crystal	space group	theory	remark	bulk modulus K [GPa]	observed
GaN	P6₃/mmc	PET-OMAD-S (machine-learned potential)	-	215	GaN (wurtzite, P63mc): bulk modulus = 195 GPa
TiCu	P6̄m2	EAM (force field)	doubtful: it relaxed to a cell whose proportions differ from the given one's by over 8%	97	-
SnSiO₃	Cm	SevenNet-l3i5 (machine-learned potential)	-	42	-
CuGaSn₂O₆	R3	SevenNet-0 (machine-learned potential)	-	143	-